With PBEsol, we obtain for Ni4GeSi3 (space group R3) a density of 7.053 g/cm³, a mean distance to the nearest neighbour of 2.359 Å, a lattice constant a of 6.360 Å, a lattice constant c of 7.897 Å and a mean distance from the Ni site to its 13 nearest neighbours of 2.587 Å.

Calculations on GaBiO4 (space group P3_121, trigonal) with PBE yield a density of 5.601 g/cm³, a mean distance to the nearest neighbour of 1.892 Å, a lattice constant a of 5.298 Å, a lattice constant c of 12.54 Å and a mean distance from the Bi site to its 4 nearest neighbours of 2.032 Å.

Calculations on Sr2HfNbO6 (space group Pmmm, orthorhombic) with r2SCAN yield a density of 6.667 g/cm³, a mean distance to the nearest neighbour of 2.198 Å, a lattice constant a of 4.068 Å, a lattice constant b of 4.070 Å, a lattice constant c of 8.162 Å and a mean distance from the Nb site to its 6 nearest neighbours of 2.030 Å.

Calculations on Hf2ZrGeO8 (space group Pmm2) with PBE yield a density of 8.037 g/cm³, a mean distance to the nearest neighbour of 2.014 Å, a lattice constant a of 3.532 Å, a lattice constant b of 3.548 Å, a lattice constant c of 10.69 Å and a mean distance from the Ge site to its 4 nearest neighbours of 1.977 Å.